FeZn3Si2O8 (P21/c) was studied in PBE+U, where its maximum local spin moment equals 3.750 μB.
BaCo2HfO6 (R-3c, No. 167) was studied in DFT-r2SCAN, where its maximum local spin moment equals 2.900 μB.